Simulation summary

Task: estimate the PBEsol on r2SCAN+rVV10 geometries result for the Pt(111)/wz-Al0.67Sc0.33N(0001)/Pt(111) heterostructure under short-circuit conditions (8 cation planes, ordered alloy with zigzag chains of the minority cation, fcc Pt strained to the film, abrupt single-domain model, first metal plane of the top electrode replaced by Ta, polarization pointing away from the top interface) (remark: the same calculation in HSE06 missed its lab check; an electrode reconstructed).
Answer: electron barrier (interface that the polarization points away from) 0.59 eV, electron barrier (interface that the polarization points toward) 1.94 eV, hole barrier (interface that the polarization points away from) 2.33 eV and hole barrier (interface that the polarization points toward) 0.97 eV

Task: estimate the LDA on r2SCAN+rVV10 geometries result for a shorted FeCAP made of (111)-oriented Pca21 ZrO2 and Ru(0001) electrodes (6 cation planes thick, hcp Ru strained to fit the film, abrupt single-domain model, polarization counted from cubic fluorite, with 1/2 O removed for each outermost cation at its top interface, polarized toward the top interface) (remark: the same calculation in HSE06 missed its lab check).
Answer: electron barrier (interface that the polarization points away from) 1.27 eV, electron barrier (interface that the polarization points toward) 1.15 eV, hole barrier (interface that the polarization points away from) 2.51 eV and hole barrier (interface that the polarization points toward) 2.63 eV

Task: estimate the self-consistent HSE06 on r2SCAN+rVV10 geometries result for a shorted capacitor of polar (Pca21) ZrO2 (001) between SrO-ended SrVO3(001) electrodes (8 cation planes thick, cubic perovskite SrVO3 strained to fit the film, abrupt single-domain model, polarization counted from cubic fluorite) (remark: the same calculation in HSE06 missed its lab check; the electrode is strained by up to 6.3%; sensitive to spin; a hybrid is unreliable in the metal).
Answer: electron barrier (interface that the polarization points away from) 1.64 eV, electron barrier (interface that the polarization points toward) 2.37 eV, hole barrier (interface that the polarization points away from) 3.90 eV and hole barrier (interface that the polarization points toward) 3.17 eV

Q: What does PBEsol on r2SCAN+rVV10 geometries give for the Pd(111)/wz-Ga0.67Sc0.33N(0001)/Pd(111) heterostructure under short-circuit conditions (thickness 8 cation planes, cation-ordered alloy (zigzag chains of the less abundant cation), fcc-Pd strained in plane to the ferroelectric, atomically sharp interfaces, monodomain) (remark: the same calculation in HSE06 missed its lab check)?
A: The electron barrier (interface that the polarization points away from) is 1.96 eV, the electron barrier (interface that the polarization points toward) is 1.82 eV, the hole barrier (interface that the polarization points away from) is 1.08 eV and the hole barrier (interface that the polarization points toward) is 1.22 eV.

Q: What does PBEsol with a finer k-mesh on r2SCAN+rVV10 geometries give for a shorted capacitor of tetragonal (P4mm) PbZr0.5Ti0.5O3 (001) between TiN(001) electrodes (17 cation planes thick, ending in PbO, ordered alloy, rock-salt TiN strained to fit the film, abrupt single-domain model) (remark: the same calculation in HSE06 missed its lab check; the electrode is strained by up to 5.5%; sensitive to spin; a band edge is near the Fermi level in r2SCAN+rVV10, so carriers may spill into the film; electrons in the film probably pin an interface's barrier)?
A: The electron barrier (interface that the polarization points away from) is 0.07 eV, the electron barrier (interface that the polarization points toward) is 0.47 eV, the hole barrier (interface that the polarization points away from) is 2.32 eV and the hole barrier (interface that the polarization points toward) is 1.91 eV.

Q: What does HSE06 band edges on the r2SCAN+rVV10 line-up give for a shorted FeCAP made of (001)-oriented Pca21 Hf0.5Zr0.5O2 and Mo(110) electrodes (8 cation monolayers, chemically ordered alloy, epitaxially strained bcc Mo, ideal abrupt monodomain, nonpolar reference cubic fluorite, Ta substituted for the electrode metal in the plane next to the film at the top interface, P pointing toward the bottom, away from the top interface) (remark: this method missed its lab check)?
A: The electron barrier (interface that the polarization points away from) is 1.72 eV, the electron barrier (interface that the polarization points toward) is 1.91 eV, the hole barrier (interface that the polarization points away from) is 4.05 eV and the hole barrier (interface that the polarization points toward) is 3.86 eV.

Q: What does PBEsol with a finer k-mesh on r2SCAN+rVV10 geometries give for a shorted FeCAP made of (001)-oriented Pca21 Hf0.5Zr0.5O2 and W(110) electrodes (8 cation monolayers, chemically ordered alloy, epitaxially strained bcc W, ideal abrupt monodomain, nonpolar reference cubic fluorite, Mo substituted for the electrode metal in the plane next to the film at the top interface, P pointing toward the bottom, away from the top interface) (remark: the same calculation in HSE06 missed its lab check)?
A: The electron barrier (interface that the polarization points away from) is 1.38 eV, the electron barrier (interface that the polarization points toward) is 1.76 eV, the hole barrier (interface that the polarization points away from) is 2.67 eV and the hole barrier (interface that the polarization points toward) is 2.29 eV.

Task: estimate the r2SCAN+rVV10 result for a shorted metal-ferroelectric-metal structure of Pca2_1 Hf0.5Zr0.5O2(001) with Ta-terminated TaN(111) as top and bottom electrodes (ordered-alloy film of 8 cation layers, rocksalt TaN strained to the film lattice, monodomain with sharp interfaces, P relative to cubic fluorite, 1/2 N added per outermost cation at the top interface, P directed toward the top electrode) (remark: the same calculation in HSE06 missed its lab check; an electrode reconstructed; the film became distorted at an interface).
Answer: electron barrier (interface that the polarization points away from) 1.08 eV, electron barrier (interface that the polarization points toward) 0.99 eV, hole barrier (interface that the polarization points away from) 3.51 eV and hole barrier (interface that the polarization points toward) 3.61 eV

Q: What does r2SCAN+rVV10 give for ferroelectric orthorhombic (Pca2_1) Hf0.5Zr0.5O2(001) sandwiched between RuAl(110) electrodes under short-circuit conditions (8 cation planes, ordered alloy, CsCl-type RuAl matched to film, abrupt, single domain, P from cubic fluorite, N added at 1/2 per outermost cation at the top interface, polarized toward the top interface) (remark: the same calculation in HSE06 missed its lab check)?
A: The electron barrier (interface that the polarization points away from) is 1.61 eV, the electron barrier (interface that the polarization points toward) is 1.39 eV, the hole barrier (interface that the polarization points away from) is 3.01 eV and the hole barrier (interface that the polarization points toward) is 3.23 eV.

Q: What does r2SCAN+rVV10 give for (0001)-oriented wurtzite Al0.67Sc0.33N between short-circuited titanium-terminated TiN(111) electrodes (8 cation planes thick, ordered alloy with zigzag chains of the rarer cation, rock-salt TiN strained to fit the film, single domain, with Y in place of all the outermost cations at its top interface, polarized away from the top interface) (remark: the same calculation in HSE06 missed its lab check; the electrode is strained by up to 5.6%; carriers spilled into the film in r2SCAN+rVV10, so barriers and fields reflect a pinned band edge, not the interface)?
A: The electron barrier (interface that the polarization points away from) is -0.75 eV, the electron barrier (interface that the polarization points toward) is 1.91 eV, the hole barrier (interface that the polarization points away from) is 4.27 eV and the hole barrier (interface that the polarization points toward) is 1.62 eV.

Q: What does HSE06 band edges on the r2SCAN+rVV10 line-up give for a shorted metal-insulator-metal capacitor with RhAl(110) electrodes and a wurtzite ZnO(0001) dielectric (8 cation layers thick, CsCl-type RhAl strained to match the film, abrupt interfaces, single domain) (remark: this method missed its lab check; the electrode is strained by up to 6.0%; carriers spilled into the film in r2SCAN+rVV10, so barriers and fields reflect a pinned band edge, not the interface)?
A: The electron barrier (interface that the polarization points away from) is -0.55 eV, the electron barrier (interface that the polarization points toward) is 0.67 eV, the hole barrier (interface that the polarization points away from) is 3.10 eV and the hole barrier (interface that the polarization points toward) is 1.87 eV.

Q: What does spin-polarized r2SCAN+rVV10 on geometries relaxed without spin give for a shorted metal-ferroelectric-metal structure of Pca2_1 Hf0.5Zr0.5O2(001) with O-terminated IrO2(100) as top and bottom electrodes (8 cation planes thick, ordered alloy, rutile IrO2 strained to fit the film, abrupt single-domain model, polarization counted from cubic fluorite, with 1/2 O added for each outermost cation at its top interface, polarized toward the top interface, reached by spontaneous reversal from the opposite polarity) (remark: the same calculation in HSE06 missed its lab check)?
A: The electron barrier (interface that the polarization points away from) is 3.69 eV, the electron barrier (interface that the polarization points toward) is 2.69 eV, the hole barrier (interface that the polarization points away from) is 0.91 eV and the hole barrier (interface that the polarization points toward) is 1.91 eV.

Task: estimate the r2SCAN+rVV10 result for a shorted capacitor of tetragonal (P4mm) PbTiO3 (001) on SrO-ended SrRuO3(001) and under SrO-ended SrMoO3(001) (17 cation planes thick, ending in TiO2, cubic perovskite SrRuO3 and cubic perovskite SrMoO3 strained to fit the film, abrupt single-domain model, polarized away from the top interface) (remark: the same calculation in HSE06 missed its lab check; carriers spilled into the film in r2SCAN+rVV10, so barriers and fields reflect a pinned band edge, not the interface).
Answer: electron barrier (interface that the polarization points away from) 0.81 eV, electron barrier (interface that the polarization points toward) -0.39 eV, hole barrier (interface that the polarization points away from) 1.18 eV and hole barrier (interface that the polarization points toward) 2.38 eV

Task: estimate the PBEsol with a finer k-mesh on r2SCAN+rVV10 geometries result for a shorted capacitor of wurtzite Zn0.67Mg0.33O (0001) between Pd(111) electrodes (8 cation planes thick, ordered alloy with zigzag chains of the rarer cation, fcc Pd strained to fit the film, abrupt single-domain model) (remark: the same calculation in HSE06 missed its lab check; sensitive to spin).
Answer: electron barrier (interface that the polarization points away from) 0.35 eV, electron barrier (interface that the polarization points toward) 0.56 eV, hole barrier (interface that the polarization points away from) 1.28 eV and hole barrier (interface that the polarization points toward) 1.06 eV

Q: What does RPBE on r2SCAN+rVV10 geometries give for a shorted capacitor of polar (Pca21) Hf0.5Zr0.5O2 (001) between Ti-ended TiN(111) electrodes (8 cation planes thick, ordered alloy, rock-salt TiN strained to fit the film, abrupt single-domain model, polarization counted from cubic fluorite, with V in place of all the outermost cations and 1/2 O added for each outermost cation at its top interface, polarized toward the top interface) (remark: the same calculation in HSE06 missed its lab check; sensitive to spin)?
A: The electron barrier (interface that the polarization points away from) is 0.92 eV, the electron barrier (interface that the polarization points toward) is 1.73 eV, the hole barrier (interface that the polarization points away from) is 3.25 eV and the hole barrier (interface that the polarization points toward) is 2.44 eV.

Q: What does PBEsol with a finer k-mesh on r2SCAN+rVV10 geometries give for (0001)-oriented wurtzite AlN between short-circuited titanium-terminated TiN(111) electrodes (8 cation planes thick, rock-salt TiN strained to fit the film, abrupt single-domain model, with 1 N added for each outermost cation at its top interface, polarized away from the top interface) (remark: the same calculation in HSE06 missed its lab check; an electrode reconstructed)?
A: The electron barrier (interface that the polarization points away from) is 3.36 eV, the electron barrier (interface that the polarization points toward) is 2.22 eV, the hole barrier (interface that the polarization points away from) is 0.83 eV and the hole barrier (interface that the polarization points toward) is 1.97 eV.

Q: What does RPBE on r2SCAN+rVV10 geometries give for a (001)-oriented ferroelectric Hf0.5Zr0.5O2 film (Pca2_1) sandwiched between short-circuited HfN(001) electrodes (8 cation layers, ordered alloy, rock-salt HfN strained to match the film, abrupt interfaces, single domain, polarization referenced to cubic fluorite) (remark: the same calculation in HSE06 missed its lab check; the film became distorted at an interface)?
A: The electron barrier (interface that the polarization points away from) is 1.80 eV, the electron barrier (interface that the polarization points toward) is 0.88 eV, the hole barrier (interface that the polarization points away from) is 2.34 eV and the hole barrier (interface that the polarization points toward) is 3.26 eV.

Q: What does RPBE on r2SCAN+rVV10 geometries give for a (001)-oriented ferroelectric PbTiO3 film (P4mm) sandwiched between short-circuited VN(001) electrodes (16 cation planes thick, ending in TiO2 below and PbO above, rock-salt VN strained to fit the film, abrupt single-domain model, polarized away from the top interface) (remark: the same calculation in HSE06 missed its lab check; the electrode is strained by up to 5.3%; sensitive to the k-mesh; carriers spilled into the film in r2SCAN+rVV10, so barriers and fields reflect a pinned band edge, not the interface)?
A: The electron barrier (interface that the polarization points away from) is -0.17 eV, the electron barrier (interface that the polarization points toward) is -0.25 eV, the hole barrier (interface that the polarization points away from) is 1.91 eV and the hole barrier (interface that the polarization points toward) is 2.00 eV.

Task: estimate the r2SCAN+rVV10 result for a shorted capacitor of polar (Pca21) HfO2 (111) between Co(0001) electrodes (6 cation planes thick, hcp Co strained to fit the film, abrupt single-domain model, polarization counted from cubic fluorite) (remark: the same calculation in HSE06 missed its lab check; an electrode reconstructed).
Answer: electron barrier (interface that the polarization points away from) 1.91 eV, electron barrier (interface that the polarization points toward) 2.04 eV, hole barrier (interface that the polarization points away from) 3.05 eV and hole barrier (interface that the polarization points toward) 2.92 eV

Q: What does PBEsol on r2SCAN+rVV10 geometries give for the Pt(110)/Hf0.5Zr0.5O2(100)/Pt(110) heterostructure in short circuit with Hf0.5Zr0.5O2 in the P42/nmc phase (8 cation planes thick, ordered alloy, clamped to the polar phase's lattice, pseudocubic indices, fourfold axis in the plane along the polar phase's long axis, fcc Pt strained to fit the film, abrupt single-domain model) (remark: the same calculation in HSE06 missed its lab check; the electrode is strained by up to 5.7%; an electrode reconstructed)?
A: The electron barrier (mean of both interfaces) is 1.92 eV and the hole barrier (mean of both interfaces) is 2.25 eV.

Q: What does HSE06 band edges on the r2SCAN+rVV10 line-up give for a shorted capacitor of tetragonal (P4mm) PbZr0.5Ti0.5O3 (001) between Ru(0001) electrodes (11 cation planes thick, ending in (Zr,Ti)O2, ordered alloy, hcp Ru strained to fit the film, abrupt single-domain model) (remark: this method missed its lab check)?
A: The electron barrier (interface that the polarization points away from) is 1.22 eV, the electron barrier (interface that the polarization points toward) is 0.92 eV, the hole barrier (interface that the polarization points away from) is 2.33 eV and the hole barrier (interface that the polarization points toward) is 2.62 eV.

Task: estimate the RPBE on r2SCAN+rVV10 geometries result for the Mo(110)/wz-Al0.67Sc0.33N(0001)/Mo(110) heterostructure under short-circuit conditions (8 cation planes thick, ordered alloy with zigzag chains of the rarer cation, bcc Mo strained to fit the film, abrupt single-domain model, with 1/3 N removed for each outermost cation at its top interface, polarized toward the top interface) (remark: the same calculation in HSE06 missed its lab check).
Answer: electron barrier (interface that the polarization points away from) 0.94 eV, electron barrier (interface that the polarization points toward) 0.90 eV, hole barrier (interface that the polarization points away from) 2.03 eV and hole barrier (interface that the polarization points toward) 2.07 eV

Task: estimate the LDA on r2SCAN+rVV10 geometries result for a shorted capacitor of tetragonal (P42/nmc) ZrO2 (100) between RuAl(110) electrodes (8 cation planes thick, clamped to the polar phase's lattice, pseudocubic indices, fourfold axis in the plane along the polar phase's long axis, CsCl-type RuAl strained to fit the film, abrupt single-domain model) (remark: the same calculation in HSE06 missed its lab check).
Answer: electron barrier (mean of both interfaces) 0.85 eV and hole barrier (mean of both interfaces) 3.14 eV

Task: estimate the TASK on r2SCAN+rVV10 geometries result for the Pt(111)/wz-AlN(0001)/Pt(111) heterostructure under short-circuit conditions (8 cation planes thick, fcc Pt strained to fit the film, abrupt single-domain model, with 1 N removed and 1 O added for each outermost cation at its top interface, polarized toward the top interface) (remark: the same calculation in HSE06 missed its lab check; an electrode reconstructed).
Answer: electron barrier (interface that the polarization points away from) 4.28 eV, electron barrier (interface that the polarization points toward) 1.20 eV, hole barrier (interface that the polarization points away from) 1.64 eV and hole barrier (interface that the polarization points toward) 4.72 eV

Q: What does HSE06 band edges on the r2SCAN+rVV10 line-up give for a shorted capacitor of wurtzite Al0.67Sc0.33N (0001) on Mo(110) and under Ru(0001) (8 cation planes thick, ordered alloy with zigzag chains of the rarer cation, bcc Mo and hcp Ru strained to fit the film, abrupt single-domain model, polarized away from the top interface) (remark: this method missed its lab check)?
A: The electron barrier (interface that the polarization points away from) is 1.91 eV, the electron barrier (interface that the polarization points toward) is 1.70 eV, the hole barrier (interface that the polarization points away from) is 2.26 eV and the hole barrier (interface that the polarization points toward) is 2.47 eV.

Task: estimate the PBEsol in Quantum ESPRESSO on r2SCAN+rVV10 geometries result for a short-circuited RhAl/BaTiO3/RhAl (001) heterostructure with Rh-terminated RhAl and with BaTiO3 in the tetragonal P4mm phase (17 cation layers, TiO2-terminated, CsCl-type RhAl strained to match the film, abrupt interfaces, single domain) (remark: the same calculation in HSE06 missed its lab check; the electrode is strained by up to 5.7%; carriers spilled into the film in r2SCAN+rVV10, so barriers and fields reflect a pinned band edge, not the interface).
Answer: electron barrier (interface that the polarization points away from) 0.18 eV, electron barrier (interface that the polarization points toward) -0.28 eV, hole barrier (interface that the polarization points away from) 1.64 eV and hole barrier (interface that the polarization points toward) 2.09 eV

Q: What does TASK on r2SCAN+rVV10 geometries give for a tetragonal P4mm KNbO3(001) ferroelectric capacitor with Rh(001) electrodes under short-circuit boundary conditions (single-domain slab of 16 cation layers, bottom plane NbO2, top plane KO, fcc Rh constrained to the slab's in-plane lattice, abrupt contacts, initially downward polarization spontaneously reversed to upward) (remark: the same calculation in HSE06 missed its lab check; a band edge is near the Fermi level in r2SCAN+rVV10, so carriers may spill into the film)?
A: The electron barrier (interface that the polarization points away from) is 0.37 eV, the electron barrier (interface that the polarization points toward) is 0.22 eV, the hole barrier (interface that the polarization points away from) is 2.07 eV and the hole barrier (interface that the polarization points toward) is 2.22 eV.

Q: What does HSE06 band edges on the r2SCAN+rVV10 line-up give for a shorted FeCAP made of (001)-oriented Pca21 HfO2 and Mo(110) electrodes (8 cation planes thick, bcc Mo strained to fit the film, abrupt single-domain model, polarization counted from cubic fluorite, with 1/2 H added for each outermost cation at its top interface, polarized away from the top interface) (remark: this method missed its lab check)?
A: The electron barrier (interface that the polarization points away from) is 2.24 eV, the electron barrier (interface that the polarization points toward) is 2.80 eV, the hole barrier (interface that the polarization points away from) is 3.92 eV and the hole barrier (interface that the polarization points toward) is 3.36 eV.

Q: What does PBEsol on r2SCAN+rVV10 geometries give for a shorted capacitor of wurtzite Al0.75Y0.25N (0001) between Mo(110) electrodes (8 cation planes thick, ordered alloy with zigzag chains of the rarer cation, bcc Mo strained to fit the film, single domain) (remark: the same calculation in HSE06 missed its lab check; the electrode is strained by up to 5.1%; an interface reacted)?
A: The electron barrier (interface that the polarization points away from) is 0.56 eV, the electron barrier (interface that the polarization points toward) is 1.24 eV, the hole barrier (interface that the polarization points away from) is 2.17 eV and the hole barrier (interface that the polarization points toward) is 1.50 eV.

Q: What does TASK on r2SCAN+rVV10 geometries give for a shorted metal-ferroelectric-metal structure of Pca2_1 ZrO2(001) with Ti-terminated TiN(111) as top and bottom electrodes (8 cation planes thick, rock-salt TiN strained to fit the film, abrupt single-domain model, polarization counted from cubic fluorite, with 1/2 O removed and 1/2 N added for each outermost cation at its top interface, polarized away from the top interface) (remark: the same calculation in HSE06 missed its lab check; a band edge is near the Fermi level in r2SCAN+rVV10, so carriers may spill into the film; electrons in the film probably pin an interface's barrier)?
A: The electron barrier (interface that the polarization points away from) is 1.16 eV, the electron barrier (interface that the polarization points toward) is 0.19 eV, the hole barrier (interface that the polarization points away from) is 3.97 eV and the hole barrier (interface that the polarization points toward) is 4.94 eV.

Task: estimate the LDA on r2SCAN+rVV10 geometries result for a short-circuited MoN(0001)/Al0.86B0.14N(0001)/MoN(0001) capacitor with a wurtzite film and N-terminated electrodes (8 cation monolayers, alloy ordered with zigzag chains of the minor cation, misfit taken up by straining the NiAs-type MoN, atomically abrupt interfaces, no domain walls) (remark: the same calculation in HSE06 missed its lab check; the electrode is strained by up to 6.4%; an electrode reconstructed; sensitive to spin).
Answer: electron barrier (interface that the polarization points away from) 3.92 eV, electron barrier (interface that the polarization points toward) 2.55 eV, hole barrier (interface that the polarization points away from) 0.48 eV and hole barrier (interface that the polarization points toward) 1.84 eV

Task: estimate the r2SCAN+rVV10 result for a shorted FeCAP made of (111)-oriented Pca21 Hf0.5Zr0.5O2 and Ru(0001) electrodes (N = 6 cation planes, ordered solid solution, hcp Ru coherently strained to the film, abrupt single-domain slab, P measured from cubic Fm-3m fluorite, one monolayer of Nb in place of the top electrode's first plane, polarized toward the top interface) (remark: the same calculation in HSE06 missed its lab check; the film became distorted at an interface).
Answer: electron barrier (interface that the polarization points away from) 1.76 eV, electron barrier (interface that the polarization points toward) 1.21 eV, hole barrier (interface that the polarization points away from) 2.83 eV and hole barrier (interface that the polarization points toward) 3.38 eV